DFT results

compound  symmetry  system  theory  remark  result
Zr11Y  No. 191  point defect V_Zr^{×} (next to 11 Zr), 36-atom cell  r2SCAN  -  average outward movement of the atoms coordinating the defect site -0.091 angstrom; max. displacement of host atoms 0.361 angstrom
BaTeSe  Imm2  -  MS-B86bl  doubtful: it includes the strain energy of another functional's geometry  formation energy -1.34 eV per atom
Ag5RhCo6Al4  Fmm2  -  PET-OMat-S (machine-learned potential)  doubtful: the cell and its end members may not have kept one structure  mixing energy relative to Rh3Co3Al2 and Ag3Co3Al2 in the Pm structure 21.77 meV per atom
SnHf2S5Se  -  point defect Se_S^{×} (site 2 of 5) in a sheet, 27-atom cell  HSEsol  doubtful  ionization potential 6.87 eV
SrCa5Se6  C2/m  (010) surface, 18.9 Å film  HISS  -  ionization potential 5.22 eV
AgRhTi4 (110)  No. 123  6.4 Å film  HISS  doubtful: it includes the strain energy of another functional's geometry  γ_surf 2.30 J m⁻²
Na2Pb2S3  C2/m  -  HSE06  -  theoretical band gap 1.94 eV
BaPbF6  R-3  (11-20) surface, 3.7 Å film  PBEsol  -  ionization potential 9.11 eV